- Ba3(P2S6)S (P63, #173): r²SCAN+rVV10 heat of formation -1.4 eV per atom
- Mg9Zn10SnTe20 (I-4, #82): DFT-r2SCAN heat of formation -0.7 eV per atom
- LaBiAl2O6 (R3): DFT-HSE06 volume per atom 11 Å^3/atom
- WB3 (P-3m1), (01-11) surface: DFT-r2SCAN surface energy σ 3.3 J m⁻²
- Li2HfO3 (lithium hafnate) (C2/c, #15), (131) facet: DFT-r2SCAN ionization energy 5.8 eV
- Cs4(NH2)2S (P4/mbm, #127): r²SCAN+rVV10 calculated density 3.28 g/cc, cohesive energy 2.82 eV per atom
- Heusler Fe2TiGa: DFT-r2SCAN heat of formation -0.2 eV per atom
- ReCo8 (I4/mmm, #139): DFT-r2SCAN net magnetic moment μ 1.6 μB per atom
- CaLaYO4 (Pnma): DFT-r2SCAN K0 126 GPa
- NiGe2 (nickel digermanide) (Fm-3m, #225): DFT-r2SCAN net magnetic moment μ 0.0 μB per atom
- Pt2CuIn (P4/mmm, #123), (221) facet: DFT-r2SCAN work function Φ 4.5 eV
- CuGa2O3(OH) (P21/m, #11): DFT-HSE06 calculated direct gap Eg^dir 2.96 eV